Calculated properties

According to GGA-PBEsol, an α-In$_{2}$Se$_{3}$-type Ga$_{2}$Se$_{3}$ monolayer (at -1% biaxial strain, in a form with sixfold metals and the middle anion off-centre, on the polar form's lattice) (remark: not checked against measurements; the gap closes away from the polar form, so it's sensitive to the k-mesh) has an E − E$_{polar}$ of 104.34 meV per 5-atom cell.

According to ωB97M-V/SMD//B3LYP-D4, the aqueous oxidation of the Si-C bond of Si(OSiH$_{3}$)$_{2}$(OH)-CH$_{3}$ (a cluster model of a low-k organosilicate) by peracetic acid (3 additional explicit water molecules, 1 M etchant, stepwise oxidation) (remark: this method missed its lab check) has a ΔG$_{RC}$ relative to isolated reactants (T = 25 °C) of 20.7 kJ/mol, a ΔG(separated reactants → TS1) for Si-O formation with 3 H transfers at 25 °C of 102.9 kJ/mol, a ΔG$_{IM}$ relative to the sum of the isolated reactants (adduct intermediate, T = 25 °C) of 69.9 kJ/mol and a ΔG$_{PC}$ relative to isolated reactants (T = 25 °C) of -315.1 kJ/mol.

At the harmonic transition-state theory on r²SCAN+rVV10//rev-vdW-DF2 level, the reaction Ru(dmbd)(CO)3* → Ru(CO)3* + dmbd* on Ru(10-15) precovered with 1.2 dmbd per nm² (1.69 nm² cell, dmbd: 2,3-dimethylbutadiene) (remark: the same calculation in rev-vdW-DF2 missed its lab check on clean surfaces' barriers; an adsorbed state may be short-lived; may be too fast, as any rise to the separated fragments isn't counted) shows a log10 k$_{f}$(200 °C) in s⁻¹ of 9.1, a log10 k$_{f}$(300 °C) in s⁻¹ of 9.7 and a log10 k$_{f}$(400 °C) in s⁻¹ of 10.1.

At the rev-vdW-DF2//r²SCAN+rVV10 level, the reaction Ga(C2H5)3(g) + NH2* → NH(Ga(C2H5)2)* + C2H6(g) (exchange with a surface group; the two bonds swap partners) at a surface Al atom on otherwise adsorbate-free AlN(10$\bar{1}$0) surface (H* on an N next to the site, 1.23 nm² cell) (remark: not checked against measurements; crowded by its periodic images) shows an E$_{a}$ (relative to the adsorbed state) of 1.75 eV, an apparent activation energy (TS relative to the separated reactants) of -0.17 eV and an energy barrier of the reverse surface reaction, from adsorbed products of 1.54 eV.

According to B3LYP-D4/C-PCM, the first transition state in the aqueous cleavage of the Si-C bond of Si(OH)2F-CH2SiH3 (a cluster model of SiC or SiCO) by NH2O⁻ (3 further explicit waters, etchant at 1 mol/L, associative path; at this point: Si-O forms and 2 H transfers) has an internuclear distance of the scissile Si–C bond to the leaving group of 1.870 angstrom, an abs(ν$_{imag}$) of 288 cm⁻¹, a forming Si–O bond distance of 2.109 angstrom and an angle between the forming bond and the leaving-group bond of 87 °.

According to r²SCAN, an added oxygen atom in amorphous Ni$_{55}$W$_{45}$ (in one cell, at the highest saddle of the easiest endless path, with nearby atoms Ni 1.85, W 2.01, W 2.10, W 2.25 Å away) (remark: a learned potential made the glass) has a Bader charge on O of -1.21 e, an approximate partial volume of O of 6.9 Å³ and a maximum host-atom displacement (W atom) of 0.50 angstrom.

According to ωB97X-D3(BJ), gaseous CoCp(CO)(OH2) (name: aqua(carbonyl)(cyclopentadienyl)cobalt) (remark: a ground state's spin is unsure) has a zero-point vibrational energy of 3.148 eV.

According to HSE06+D3(BJ), an O vacancy near the interface of an amorphous Al$_{2}$O$_{3}$ layer on a MoS$_{2}$ monolayer (3-coordinated site (all Al) in amorphous Al$_{2}$O$_{3}$, 2.6 Å away from interface 2) (remark: one site in one model; this method missed its lab check) has an isotropic Al-27 hyperfine coupling constant of the atom with the largest spin density, charge state +1 of 780.5 MHz.

At the r²SCAN level, a Zn atom (bonded to 4 O; to 5 O without the defect; 2.73 Å from the defect) at an O vacancy (charge +2; the missing O was bonded to 4 Zn; nearest metals Zn at 2.4 Å, Zn at 2.5 Å, Zn at 2.7 Å, Zn at 2.8 Å and Zn at 3.2 Å) in amorphous Ga-Zn oxide (Ga:Zn = 1:2) (remark: not checked against measurements; a learned potential made the glass; without the cell's charged background, about 0.2 eV higher per unit of positive charge; with the core hole its sign may differ) shows a Zn 1s XPS binding energy shift (initial-state approximation) referenced to the mean of all Zn sites in the defect-free film of -0.15 eV and a Zn 1s binding energy shift without final-state effects, relative to the same atom in the absence of the defect of 0.09 eV.

According to rev-vdW-DF2//r²SCAN+rVV10, the reaction SiH2Cl* → SiH2* + Cl* (decomposition of an adsorbed fragment; the group's Cl moves to a surface Si atom that is three or more bonds from its site, and its Si atom bonds to a surface Si atom that is two bonds from its site) at the two atoms of one dimer (Si-SiH2Cl and Si-Cl) on otherwise clean silicon(001)-2×1, strained by +3.0% in-plane (2.51 nm² supercell) (remark: not checked against measurements; a bare dimer is flat rather than buckled in some state; its electronic state is in doubt; on this stretched face a flat dimer may be lower; the path was followed in a higher electronic state; the reference surface relaxed to a lower form) has a reaction energy ΔE of -0.20 eV.

At the transition-state theory on r²SCAN+rVV10 level, isolated Pt(ads) on biaxially strained Au(111) (ε = −3%, compressive) (remark: not checked against measurements; only a scale, as the barrier is under 3 kT) shows a single-path hopping rate in the most favorable direction at 25 °C of 1.5e+11 s⁻¹, a single-path hopping rate in the most favorable direction at 100 °C of 2.5e+11 s⁻¹, a single-path hopping rate in the most favorable direction at 250 °C of 4.6e+11 s⁻¹ and a single-path hopping rate in the most favorable direction at 400 °C of 6.4e+11 s⁻¹.

According to r²SCAN+rVV10, antipolar orthorhombic Pbca ZrO$_{2}$ with an erbium cation fraction of 6.25% and a compensating oxygen-vacancy concentration of 1.56% of O sites (in-plane lattice fixed to the polar phase's (111) plane at -2% biaxial strain, most stable orientation of this phase, one Zr$_{30}$Er$_{2}$O$_{63}$ special quasirandom structure) (remark: not checked against measurements) has a pseudocubic lattice parameter, shortest axis of 5.013 angstrom, an intermediate pseudo-cubic cell parameter of 5.077 angstrom and a longest cell edge in the pseudocubic setting of 5.231 angstrom.

According to LAK with a full core hole on r²SCAN geometries, an O atom (of a hydroxyl; neighbours In at 2.09 Å (which has 6 O), Ga at 2.15 Å (5 O), In at 2.29 Å (6 O); H at 0.978 Å; 0.98 Å from the defect) at interstitial H (charge +1; as a hydroxyl; nearest metals Ga at 2.5 Å, In at 2.6 Å, Ga at 2.7 Å, In at 2.9 Å and Ga at 2.9 Å) in amorphous In-Ga-Zn oxide (In:Ga:Zn = 2:3:1) (1 eV broadening, energy scale calibrated to ZnO's measured peak) (remark: not checked against measurements; a learned potential made the glass) has an absolute height of the 1st of 2 peaks in the oxygen K-edge absorption spectrum of 1.14 Mb and an oxygen K-edge photoabsorption cross section at peak 2 of 2 of 1.09 Mb.

According to CCSD(T)//ωB97X-D3(BJ), the gas-phase reaction between Al(CH$_{3}$)$_{2}$Cl and CF$_{3}$ yielding Al(CH$_{2}$)(CH$_{3}$)Cl and CHF$_{3}$ by abstraction (remark: the same calculation in ωB97M-V missed its lab check on activation energies) has an activation enthalpy ΔH‡ at 298 K for the doublet pathway from isolated reactants of 34.5 kJ/mol.

According to r²SCAN, an O atom (bonded to 2 In and 2 Zn; 2.99 Å from the defect) at an O vacancy holding one H (charge -1; as H on metal; the missing O was bonded to 4 In; nearest metals In at 1.8 Å, In at 1.9 Å, In at 2.1 Å, In at 2.8 Å and Ga at 3.7 Å) in amorphous In-Ga-Zn oxide (In:Ga:Zn = 5:1:3) (remark: such values missed their lab check; a learned potential made the glass; it may ionize in a larger cell; metals trap two of the electrons, and in HSE06 such forms are almost never as stable as charge +1) has a NQCC C_Q for ¹⁷O of 2.37 MHz and an EFG tensor asymmetry of 0.74.

According to RPBE//rev-vdW-DF2, CH$_{2}$CH$_{2}$OH on Rh(111) at an initial Cp coverage of 1.9 nm⁻² (supercell area of 1.57 nm²) (remark: the same calculation in rev-vdW-DF2 missed its lab check on clean surfaces) has a ΔE$_{f}$ (vs. CH$_{4}$(g), H$_{2}$O(g), H$_{2}$(g)) of 2.93 eV.